As3 Sc4 Se1 (Cmmm, #65) by r2SCAN+rVV10 => bulk modulus B 94 GPa
VMo5 (Cmmm) by LDA => bulk modulus B 281 GPa
Ge1 Mn2 Pt5 (Cmmm, #65) by r2SCAN => bulk modulus B 204 GPa
Be35 Se36 W1 (P3m1, #156) by r2SCAN => bulk modulus B 79 GPa
magnetoplumbite-type SrCo₁₂O₁₉ by r2SCAN => bulk modulus B 228 GPa
Ag4 Eu1 Ga1 (P6̄m2, #187) by r2SCAN => bulk modulus B 74 GPa
Hg1 K1 S3 Tm1 (Cmcm, #63) by r2SCAN+rVV10 => bulk modulus B 33 GPa
Tl4CaCl6 (R-3c) by r2SCAN+rVV10 => bulk modulus B 24 GPa
rhodonite (manganese metasilicate) by r2SCAN+U => bulk modulus B 102 GPa [observed: MnSiO3 (clinopyroxene P21/c): bulk modulus = 102 GPa]
Ca3 Sn1 Te4 (P4/mmm, #123) by PBEsol => bulk modulus B 42 GPa
Au1 Ba1 La1 S3 (Pnma, #62) by r2SCAN => bulk modulus B 42 GPa
Au1 O48 Ru11 (P1, #1) by r2SCAN+rVV10 => bulk modulus B 16 GPa